First-principles data

Crystal, Symmetry, Functional, Mean atomic volume [Å^3/atom]
Ga₄AlN₅, I-4, GGA-PBEsol, 11.2
NdLaTe₆, Amm2, PBE+D3(BJ), 30.6
Zn₄S₃Se, P3m1, Stillinger-Weber (force field), 20.6
YInSc₈Ga₂N₁₂, C2/m, PET-MAD-S 1.6 (machine-learned potential), 11.4